DFT results

According to r²SCAN, the 197Au Mössbauer spectrum of NiAuSn2 [Pmmn] has a quadrupole splitting (Au) of 2.66 mm/s, a field gradient Vzz (Au) of 25.1 ×10²¹ V/m² and a field gradient's asymmetry (Au) of 0.08.
According to r2SCAN+rVV10, 197Au Mössbauer spectroscopy of orthorhombic Au1 Ce1 Rb1 S3 [Cmcm] has a quadrupole splitting (Au) of -1.79 mm/s, a field gradient Vzz (Au) of -16.8 ×10²¹ V/m² and a field gradient's asymmetry (Au) of 0.18.
At the r²SCAN level, 193Ir Mössbauer spectroscopy of orthorhombic Cr1 Ir1 Ni1 Rh1 [Pmm2] shows a quadrupole splitting (Ir) of 1.61 mm/s, a field gradient Vzz (Ir) of 10.3 ×10²¹ V/m² and a field gradient's asymmetry (Ir) of 0.26.
At the r²SCAN level, 193Ir Mössbauer spectroscopy of monoclinic As1 Ir1 Te1 [P2₁/c] shows a quadrupole splitting (Ir) of 1.24 mm/s, a field gradient Vzz (Ir) of 6.96 ×10²¹ V/m² and a field gradient's asymmetry (Ir) of 0.99.